DFT results

Compound & Space group & Case & Theory & Remark & in-plane (⊥ c) lattice thermal conductivity at 300 K [W/(m·K)] & κ$_{ph}$(300 K) along c [W/(m·K)] \\
\hline
4H-SiC & P63mc & K on Si's site, 4H polytype, quasi-cubic (k) Si site, charge +1, 2 unpaired electrons, no free-carrier scattering, 1e20 defects/cm³ & PBEsol (partly with r2SCAN force constants) + T-matrix and Boltzmann transport & the same calculation in r2SCAN missed its lab check on dopants that give free carriers; the defect's scattering is probably a little low; leaves out scattering by the defect's spin or reorientation; from a small supercell, whose images affect the defect strongly & 122 & 118 \\